## La₂Ir₄GaGe₃ in P-4m2, #115
SevenNet-0 (machine-learned potential) results
shear modulus (VRH average): 20.98 GPa
Young's modulus (Voigt–Reuss–Hill average): 59.74 GPa
stiffness matrix element C11: 153.6 GPa
stiffness matrix element C12: 108.1 GPa
stiffness matrix element C13: 124.0 GPa
stiffness matrix element C33: 167.8 GPa

## Sr₂NiCuAs₂ in P-6m2, #187
MACE-MPA-0 (machine-learned potential) results
lowest ω_opt(Γ) (< 0 if imaginary): 72.36 cm⁻¹